Calculated properties

a-Ga-Zn-O (cation ratio Ga:Zn = 1:1), Ga atom (bonded to 4 O; 3.54 Å from the defect) at an O vacancy holding one H (charge -1; as H on metal; the missing O was bonded to 2 Ga and 1 Zn; nearest metals Zn at 1.7 Å, Ga at 1.7 Å, Ga at 2.1 Å, Zn at 3.4 Å and Ga at 3.5 Å)
functional: r2SCAN
remark: such values missed their lab check; a learned potential made the glass; metals trap two of the electrons
C_Q(⁷¹Ga): -21.8 MHz
asymmetry parameter η of the electric field gradient tensor: 0.68